DFT results

r2SCAN+D4 predicts that rhombohedral SbSe2 (R-3m, rhombohedral) has a shear modulus G of 17 GPa and an elastic modulus (E) of 44 GPa. DFT (r2SCAN) gives monoclinic zinc molybdate a shear modulus G of 38 GPa and an elastic modulus (E) of 104 GPa. DFT (r2SCAN) gives monoclinic SrLaAgS3 (C2/m, monoclinic) a shear modulus G of 26 GPa and an elastic modulus (E) of 68 GPa. DFT (r2SCAN) predicts that orthorhombic DyMg2Ru (Pnma, orthorhombic) has a shear modulus G of 32 GPa and an elastic modulus (E) of 84 GPa. DFT (r2SCAN) predicts that tetragonal Cu3BeSe4 (I-42m, tetragonal) has a shear modulus G of 21 GPa and an elastic modulus (E) of 58 GPa. DFT (r2SCAN) gives CaCu2O2 (I41/amd) a shear modulus G of 31 GPa and an elastic modulus (E) of 83 GPa. r2SCAN+rVV10 predicts that tetragonal germanium dioxide has a shear modulus G of 150 GPa and an elastic modulus (E) of 376 GPa. Measurements on it find a shear modulus of 150 GPa (tetragonal) and a Young's modulus of 378 GPa (tetragonal, isotropic average). DFT (r2SCAN) predicts that tetragonal TiNb7Si8O32 (I-42m, tetragonal) has a shear modulus G of 97 GPa and an elastic modulus (E) of 254 GPa.